Compound & Space group & Method & Remark & top zone-centre optical mode [cm-1] \\
\hline
WMo₃N₄ & P3̄m1, No. 164 & GGA-PBEsol & without LO-TO splitting & 610 \\
MgCd₂Sn₂Te₅ & I4̄m2, No. 119 & AM05 & without LO-TO splitting & 267 \\